{"compound": "TiCoNi2", "space_group": "#63", "method": "DFT-r2SCAN", "volume [Å³/atom]": 11.4}
{"compound": "Rb(O2)3", "space_group": "C2/c", "system": "(101) surface", "method": "DFT-r2SCAN", "remark": "perhaps lowered by a distortion", "surface energy [J/m²]": 0.18}
{"compound": "MgGeP2", "space_group": "I-42d", "method": "DD-r2SCANH with spin-orbit coupling", "calculated energy gap [eV]": 2.28, "experimental value": "MgGeP2 (sphalerite, F-43m): band gap 2.0 eV"}
{"compound": "(20-1)-oriented Zr2CoSi2 surface", "space_group": "#12", "method": "r2SCAN+rVV10", "work function [eV]": 3.34}
{"compound": "Ba3V2O7", "space_group": "#139", "method": "DFT-HSE06", "calculated energy gap [eV]": 2.19}
{"compound": "Sr2Bi2O2Te3", "space_group": "#12", "method": "HSE06+D3", "E_f [eV atom⁻¹]": -1.49}
{"compound": "ZnIn2SnP4", "space_group": "#121", "system": "Cd replacing Sn (CdSn)", "method": "the study of a defect (r2SCAN, against HSE06's band edges)", "defect formation energy at mid-gap under the most favorable growth conditions [eV]": 1.07}
{"compound": "(113)-oriented LiAg7 surface", "space_group": "#123", "method": "DFT-r2SCAN", "surface energy [J/m²]": 0.97}
{"compound": "rhombohedral Sb2Se3", "space_group": "R-3m", "method": "r2SCAN+D4", "elongation of the Wulff shape": 1, "equilibrium morphology flatness": 1.9, "dominant facet family's share of the equilibrium crystal shape (ECS) area [%]": 38, "average surface energy of the equilibrium crystal shape [J/m²]": 0.21, "formation energy at a particle size of 5 nm [eV atom⁻¹]": -0.218, "equilibrium crystal shape (ECS) sphericity Ψ": 0.87}
{"compound": "MgPtO3", "space_group": "#148", "method": "G0W0 with the Bethe-Salpeter equation (from r2SCAN)", "energy of the lowest-lying direct excitonic state at the G₀W₀+BSE level [eV]": 3.02, "calculated binding energy of the exciton associated with the optical gap [eV]": 1.13}
{"compound": "(001)-oriented Y6In3O surface", "space_group": "#36", "method": "DFT-r2SCAN", "adsorption energy of the undissociated N2 molecule with the r²SCAN meta-GGA [eV]": -3.84}
{"compound": "Ba3Zn2Sb4", "space_group": "#12", "method": "DFT-r2SCAN", "shear elastic modulus [GPa]": 21, "Young modulus [GPa]": 52}
{"compound": "(10-10)-oriented HfTa2 surface", "space_group": "#194", "method": "DFT-r2SCAN", "Ead of H using r²SCAN [eV]": -1.266}
{"compound": "USe2Cl2", "space_group": "#12", "method": "r2SCAN+rVV10", "calculated min. direct gap [eV]": 1.00}
{"compound": "CuInSnSe4", "space_group": "I-4", "system": "interstitial Al", "method": "a hydrogen-like model (on r2SCAN's band mass)", "remark": "a hydrogen-like estimate", "HSE06 donor charge transition level below the conduction band minimum [eV]": 0.01}
{"compound": "Ca8Al8O19", "space_group": "Cm", "method": "DFT-HSE06", "net magnetic moment μ [μB/atom]": 0.00}
{"compound": "YRh3B2", "space_group": "#191", "method": "DFT-r2SCAN", "shear elastic modulus [GPa]": 114, "Young modulus [GPa]": 293}
{"compound": "AgIn3Sb2Te2", "space_group": "#115", "method": "derived from HSE06, and from the study of doping limits (r2SCAN+rVV10, against HSE06's band edges)", "energy span from the hole-doping limit to the electron-doping limit [eV]": 0.53}
{"compound": "leiteite (ZnAs2O4)", "system": "scheme: MBD-FI, parts: layers", "method": "HSE06+TS (on r2SCAN+rVV10's structures)", "exfoliation energy from HSE06 with the Tkatchenko–Scheffler correction [meV/Å²]": 18.7}
{"compound": "La2TiN3", "space_group": "#15", "method": "DFT-r2SCAN", "net magnetic moment μ [μB/atom]": 0.00}
{"compound": "CF-type CaAl2O4", "method": "r2SCAN (on a learned potential's structures, which DFT didn't relax again where its forces were small, with any size correction from that potential's own relaxations)", "lowest energy barrier for long-range migration of interstitial Cu [eV]": 0.257}
{"compound": "(100)-oriented Ag2HgSnTe2S2 surface", "space_group": "#5", "system": "sites: 1", "method": "the study of adsorption in the RPA (on RPBE's orbitals and r2SCAN+rVV10's structures)", "RPA adsorption energy of CO [eV]": 0.11}
{"compound": "(311)-oriented Y16Rh15Cd surface", "space_group": "#225", "method": "DFT-r2SCAN", "surface energy [J/m²]": 1.47}
{"compound": "Ag2SiTe3", "space_group": "Cmc21", "system": "neutral Ag vacancy, Ag-rich", "method": "r2SCAN+rVV10", "E_f [eV]": 0.25}